Simulation summary

AlGa3CO4 in Cc | HSE06 (remark: doubtful: it includes the strain energy of another functional's geometry) | ΔE_mix vs. Cmc21 Al4CO4 and Cmc21 Ga4CO4 3.358 meV per atom